First-principles data

HSE06 predicts that ilmenite-type ZnSnO₃(112̄0) (8.0 Å slab) has a specific surface energy of 1.19 J/m².
EAM (force field) gives CoPtNiAl (R3m) (remark: doubtful: it relaxed to a cell whose proportions differ from the given one's by over 8%) a B_0 of 158 GPa.
LDA gives the neutral Al vacancy (next to 3 Al, 8 Cu and 1 Ga) in Cu₇GaAl₄ (P1̄, no. 2) (periodic cell with 24 atoms) (remark: doubtful) an average DOS within approximately ±0.4 eV of the Fermi level of 0.242 states/eV per atom.
r2SCAN+D4 predicts that Al5GaSi6P6 (Cm) (remark: doubtful) has an average electron effective mass of 0.32 m_0.
PBEsol predicts that O on the S site in Ca₂BiS (R3̄m, no. 166) (on 1 of 7 sublattice sites) has an average DOS within approximately ±0.4 eV of the Fermi level of 0.198 states/eV per atom.
HSE12 gives Y₄ScCu₅(110) (P4/mmm, no. 123) (4.8 Å slab) a WF of 3.32 eV.
r2SCAN gives Ag on the Al site in purple gold (AuAl₂) (on 1 of 32 sublattice sites) (remark: doubtful) an average DOS within approximately ±0.4 eV of the Fermi level of 0.328 states/eV per atom.
HSE06 gives Cd on the In site in Ti₄InN (P2₁/m, no. 11) (on 1 of 4 sublattice sites) a substitution energy of 0.58 eV.
PBEsol+DMFT predicts that V₄InC₂Sb (P6̄m2, no. 187) has a maximum PM-phase persistent d-shell moment of 0.245 μ_B and a highest instantaneous on-site magnetic moment of the d electrons of 1.820 μ_B.
LDA predicts that Pd on the Pt site (next to 6 Te) in mitrofanovite Pt₃Te₄ (doped with 8.33% palladium) has an average DOS within approximately ±0.4 eV of the Fermi level of 0.353 states/eV per atom.
r2SCAN gives Bi on the Li site in ferroelectric LiTaO₃ (doped with 12.5% bismuth) (remark: doubtful: the moment doesn't fit the electron count, so bands are partly filled on this k-mesh) a total spin magnetic moment of the cell of 0.667 μ_B and a maximum atom-resolved spin moment of 0.068 μ_B.
r2SCAN-L gives the neutral Sr vacancy in SrMgCu₂ (P6₃/mmc, no. 194) (periodic cell with 32 atoms) an average DOS within approximately ±0.4 eV of the Fermi level of 0.467 states/eV per atom.
r2SCAN predicts that Sn on the Cu site in chalcopyrite-type CuPN₂ (on 1 of 8 sublattice sites) has a substitution energy of 5.14 eV.
OFR2 gives the neutral vanadium vacancy in Ta₅VC₃ (P3m1, no. 156) (36 atoms per supercell, pure elements as reference) (remark: doubtful: it includes the strain energy of another functional's geometry) a formation energy E_f of 4.57 eV.
LDA gives the (110) surface of Sc5Pt4Sn (P4/mmm) (9.2 Å film) a WF of 3.42 eV.
r2SCAN gives Ge on the Sb site (site 2 of 2) in In₃AlAs₂Sb₂ (P3m1, no. 156) (on 1 of 8 sublattice sites) a lattice constant a of 4.351 Å, a lattice constant c of 14.51 Å, an average of the 4 shortest interatomic distances from the doping site of 2.592 Å and a ΔV_atom/V_atom of -1.886 %.
HSE06 gives KCaSbI₆ (P312, no. 149) a lattice constant a of 7.935 Å, a lattice constant c of 7.781 Å, a density ρ of 3.767 g/cm3, a ⟨d_NN⟩ of 3.102 Å and a minimum atomic pair distance r_min of 3.026 Å.
LDA predicts that Y substituting for Ru in Ru2B3 (P63/mmc) (25% Y) has an average DOS within approximately ±0.4 eV of the Fermi level of 0.281 states/eV per atom.
r2SCAN predicts that As substituting for S (site 1 of 8) in TaW2MoS8 (Cm) (1 in 32) has an average DOS within approximately ±0.4 eV of the Fermi level of 0.331 states/eV per atom.
r2SCAN predicts that In3Al2P4As (Cm) has a lattice constant a of 7.066 Å, a lattice parameter b of 4.080 Å, a lattice constant c of 16.83 Å, a density ρ of 4.129 g/cm3, a ⟨d_NN⟩ of 2.446 Å and a nearest-neighbor distance averaged over P atoms of 2.423 Å.
LDA gives NiCu₄Al₅(101) (P4/mmm, no. 123) (11.6 Å slab) an average DOS within approximately ±0.2 eV of the Fermi level of 0.306 states/eV per atom.
HSE06 gives Cs₂PbBr₄(100) (C2/m, no. 12) (12.5 Å slab) a calculated bandgap energy of 3.87 eV.
r2SCAN gives the (11-20) surface of V3Ru4Zn (R-3m) (4.2 Å film) a WF of 4.74 eV.
N12 gives the (010) surface of Ta5Mo (Cmmm) (6.9 Å film) a specific surface energy of 2.84 J/m².